Cr2HfVN4 (chromium hafnium vanadium nitride) (R3m) by PBEsol (remark: doubtful; without LO-TO splitting) -> ω_max(Γ) 611 cm-1
Mo2GaB (molybdenum gallium boride) (P6_3/mmc) by PBEsol (remark: without LO-TO splitting) -> ω_max(Γ) 682 cm-1
Ti3Cu4Si2 (P-62m) by PET-MAD-S 1.6 (machine-learned potential) (remark: without LO-TO splitting) -> ω_max(Γ) 385 cm-1
SrMg2H6 (P-31m) by PET-OMat-S+D3(BJ) (machine-learned potential) (remark: without LO-TO splitting) -> ω_max(Γ) 1345 cm-1
MgLaIrSi2 (I-4m2) by N12 (remark: without LO-TO splitting) -> ω_max(Γ) 406 cm-1
Hf-Zn compound Hf3Zn2 (P4/mmm) by PET-MAD-S 1.6 (machine-learned potential) (remark: without LO-TO splitting) -> ω_max(Γ) 169 cm-1
Ba-Ca-Ag compound Ba2Ca3Ag2 (C2/m) by rev-vdW-DF2 (remark: doubtful: it relaxed to a cell whose proportions differ from the given one's by over 8%; without LO-TO splitting) -> ω_max(Γ) 158 cm-1
Rh-Cu compound Rh5Cu (C2/m) by MACE-MPA-0 (machine-learned potential) (remark: without LO-TO splitting) -> ω_max(Γ) 205 cm-1
MgRu2Al3 (P4/mmm) by PBEsol (remark: without LO-TO splitting) -> ω_max(Γ) 418 cm-1
Ti4GaAlN2 (titanium gallium aluminum nitride) (P-6m2) by PBEsol (remark: without LO-TO splitting) -> ω_max(Γ) 617 cm-1
Fe-Co-Ni compound Fe2CoNi4 (R3m) by MEAM (force field) (remark: without LO-TO splitting) -> ω_max(Γ) 298 cm-1
Mg-Rh-Cu compound Mg3RhCu2 (P-3m1) by PET-OMAD-S (machine-learned potential) (remark: without LO-TO splitting) -> ω_max(Γ) 296 cm-1
Sc2PdAg (Fm-3m) by PBEsol (remark: without LO-TO splitting) -> ω_max(Γ) 228 cm-1
Ca4PBr5 (C2/m) by MACE-MPA-0 (machine-learned potential) (remark: without LO-TO splitting) -> ω_max(Γ) 263 cm-1
Ca-Ag-Zn compound CaAg2Zn2 (I4/mmm) by PET-MAD-S 1.6 (machine-learned potential) (remark: without LO-TO splitting) -> ω_max(Γ) 213 cm-1
Sr2HfS4 (Pbam) by PBEsol (remark: without LO-TO splitting) -> ω_max(Γ) 330 cm-1
Nb-Fe-Pt compound NbFe4Pt5 (P4/mmm) by PBEsol (remark: without LO-TO splitting) -> ω_max(Γ) 264 cm-1
Ti4NO (I4_1md) by SevenNet-0 (machine-learned potential) (remark: without LO-TO splitting) -> ω_max(Γ) 466 cm-1
Pt-Ni-Ga compound Pt2Ni5Ga2 (C2/m) by PBEsol (remark: without LO-TO splitting) -> ω_max(Γ) 254 cm-1
LaYIrGa (Amm2) by PET-OMat-S (machine-learned potential) (remark: without LO-TO splitting) -> ω_max(Γ) 187 cm-1
Pd-Ag-Zn compound Pd6AgZn2 (Fmmm) by PET-OMAD-S (machine-learned potential) (remark: without LO-TO splitting) -> ω_max(Γ) 215 cm-1
Mg-Zr-Ti compound MgZr3Ti2 (P4/mmm) by EAM (force field) (remark: without LO-TO splitting) -> ω_max(Γ) 287 cm-1
V-Mn-Ru compound V5MnRu4 (P4/mmm) by PBEsol (remark: without LO-TO splitting) -> ω_max(Γ) 297 cm-1
Ni-Cu-Al compound Ni2CuAl4 (R3m) by PET-OMat-S (machine-learned potential) (remark: without LO-TO splitting) -> ω_max(Γ) 371 cm-1
BaPdGa (P213) by PBEsol (remark: without LO-TO splitting) -> ω_max(Γ) 218 cm-1
Pt-Cu compound Pt7Cu5 (C2/m) by PBEsol (remark: without LO-TO splitting) -> ω_max(Γ) 219 cm-1
Ag-Al compound Ag3Al7 (C2/m) by PBEsol (remark: without LO-TO splitting) -> ω_max(Γ) 330 cm-1
NaSnF2Cl (P21/m) by PBEsol (remark: without LO-TO splitting) -> ω_max(Γ) 421 cm-1
CaLaZn (I4mm) by PBEsol (remark: without LO-TO splitting) -> ω_max(Γ) 151 cm-1
CaCuZnAl (R3m) by PBEsol (remark: without LO-TO splitting) -> ω_max(Γ) 328 cm-1
Mg-Pd-Bi compound Mg4Pd5Bi (P4/mmm) by PBEsol (remark: without LO-TO splitting) -> ω_max(Γ) 323 cm-1
V-Mo-Cr compound V4Mo4Cr (I4/mmm) by PBEsol (remark: without LO-TO splitting) -> ω_max(Γ) 321 cm-1